Simulation summary

formula, symmetry, system, measured, method, result
triclinic ScAl31C16Se8S8, "P1, No. 1", -, -, r2SCANh, calculated band gap with spin-orbit coupling 2.35 eV; density 3.20 g/cm³; energy above competing phases 38 meV/atom
rhombohedral Cr15Ta16TeO88, "R3m, No. 160", -, -, HSE06, calculated band gap with spin-orbit coupling 3.10 eV
ScIn23Al8P32, P-42m, -, -, r2SCANh, calculated band gap with spin-orbit coupling 2.28 eV; density 4.18 g/cm³; energy above competing phases 31 meV/atom
rhombohedral CdZn7(O2)8, "R-3, No. 148", -, -, r2SCANh, calculated band gap with spin-orbit coupling 3.88 eV; density 5.78 g/cm³; energy above competing phases 232 meV/atom
triclinic GeTe7S8O32, "P1, No. 1", -, -, HSE06, calculated band gap with spin-orbit coupling 4.14 eV; density 3.89 g/cm³; energy above competing phases 109 meV/atom
triclinic Hf15SiO32, "P1, No. 1", -, -, HSE06, calculated band gap with spin-orbit coupling 5.80 eV
tetragonal Zn15Be16SnSe32 (zinc beryllium tin selenide), "I-4, No. 82", -, -, B3LYP, calculated band gap with spin-orbit coupling 2.27 eV; density 4.66 g/cm³; energy above competing phases 44 meV/atom
monoclinic CdSn7(SCN)8F8, "Cm, No. 8", -, -, HSE06+D3, calculated band gap with spin-orbit coupling 3.35 eV; density 3.44 g/cm³; energy above competing phases 305 meV/atom
monoclinic Bi11Sc12O44(PO4), "C2, No. 5", -, -, HSEsol, calculated band gap with spin-orbit coupling 2.77 eV; density 6.96 g/cm³; energy above competing phases 73 meV/atom
triclinic PZT 75/25, "P1, No. 1", -, -, HSE06, calculated band gap with spin-orbit coupling 3.72 eV; density 7.90 g/cm³; energy above competing phases 45 meV/atom
trigonal SrBi2O6 (strontium bismuth oxide), "P-31m, No. 162", "gap: HSE06, wavelength: 589, thickness: 500", optical gap 1.93 eV (diffuse reflectance), HSE06 (with r2SCAN's spin-orbit coupling added), calculated band gap with spin-orbit coupling 2.83 eV; calculated excess of the least direct gap over the band gap with spin-orbit coupling 0.13 eV
orthorhombic (NO2)7Sb8(PO2)F48, "Immm, No. 71", -, -, HSE06, calculated band gap with spin-orbit coupling 5.51 eV